Simulation summary

As4CsMg3RbSi [P2, #3] (+4.5% shear, axes [010] and [100]) was studied in r²SCAN, where its static εr equals 12.0.
Within PBEsol, KBrF6 [R-3] is found to have a static εr of 10.3.
Within PBEsol, Al4AsPSb2 [P-4m2, #115] (remark: doubtful) is found to have a static εr of 12.6.
LiO6ScSn2 [R3, #146] (constrained to the LiAlSn2O6 lattice) was studied in r²SCAN, where its static εr equals 11.4.
CaIn2S3O [Cm] was studied in r²SCAN, where its static εr equals 14.9.
Li3PSe4 [Pmn21, #31] (at a pressure of 1.5 GPa) was studied in PBEsol, where its static εr equals 7.4.
Rb2PbZnF6 [Fm-3m] (at 7.5 GPa) was studied in PBEsol, where its static εr equals 12.8.
Within PBEsol, C2O2Rb [C2/m, #12] is found to have a static εr of 6.0.
Within r²SCAN, Al2GaIn2N5 [R-3m, #166] is found to have a static εr of 36.9.
Within r²SCAN, GeMg2N4Si [I-4, #82] is found to have a static εr of 8.6.
Within r²SCAN, Bi2O5Si [Cmc21, #36] (+2.4% shear, axes [001] and [010]) is found to have a static εr of 33.6. In experiments on unstrained Bi2O5Si (orthorhombic, Cmc21), the static permittivity is 30.
BeCd3Se2Te2 [Pmm2, #25] was studied in PBEsol (remark: doubtful), where its static εr equals 11.7.
Cs2Se4TaTl [I-42m, #121] was studied in r²SCAN, where its static εr equals 10.4.
BeCu2I4 [I-42m] was studied in PBEsol, where its static εr equals 6.6.
Sc2InGaO6 [P-3m1] was studied in SG4, where its static εr equals 26.4.
Al2Ba3O9W [P-3m1, #164] was studied in PBEsol, where its static εr equals 28.0.
K2S3Te [Cc, #9] was studied in PBEsol, where its static εr equals 8.1.
Within r²SCAN, AlSbTeZn [R3m, #160] (ε_[1-100] = +1%, uniaxial) is found to have a static εr of 11.3.
Li2BeSnS4 [I-4] was studied in r²SCAN, where its static εr equals 7.5.
HgNaSe [C2/m, #12] was studied in PBEsol (remark: doubtful), where its static εr equals 12.2.
Al2As2GaSb [P1, #1] was studied in PBEsol (remark: doubtful), where its static εr equals 13.7.
LuO5SSbZn2 [P1, #1] was studied in r²SCAN, where its static εr equals 17.0.
Within PBEsol, GaLuSSe2TeZn [P1, #1] is found to have a static εr of 15.1.
Within PBEsol, AlO4V [F-43m, #216] is found to have a static εr of 4.4.